First-principles data

At the HSE12s level, BaYRe4P4 (space group P4/mmm) (pressurized to 3 GPa) shows a volume of 17.9 Å³/atom. At the PBEsol level, Co2NiCu2Al5 (space group Cm) shows a volume of 12.9 Å³/atom. According to PBEsol, Ti2TaNbNi2Si10 (space group I4/mmm) has a volume of 13.8 Å³/atom. According to PET-OMAD-S (machine-learned potential), Cu7Cd (space group Fm-3m) has a volume of 12.4 Å³/atom. At the AM05 level, PbMgS2 (space group P3m1) shows a volume of 28.9 Å³/atom. According to rev-vdW-DF2, ZrTe5 (space group Cmcm) (+0.75% uniaxial deformation along [001]) has a volume of 33.8 Å³/atom. According to HSE06+D3, Ti3PtS8 (space group R-3m) (+1.5% isotropic strain within the (0001) plane) has a volume of 20.2 Å³/atom. According to PBEsol, CaBF5 (space group Pmn2_1) has a volume of 10.7 Å³/atom. According to PBEsol, Al2PSb (space group P1) has a volume of 24.5 Å³/atom. At the PET-MAD-S 1.6 (machine-learned potential) level, AgCuAl2S4 (space group I-42m) (pressurized to 15 GPa) shows a volume of 17.1 Å³/atom. At the PBEsol level, Ag3Au5Al6 (space group Amm2) (pressurized to 5 GPa) shows a volume of 15.6 Å³/atom. According to PBEsol, MgCuAgI4 (space group Ama2) has a volume of 33.7 Å³/atom.